Computed values

Calculations on Na2MgF4 in Cmmm with HSE06 yield a theoretical E$_{g}$ of 8.87 eV.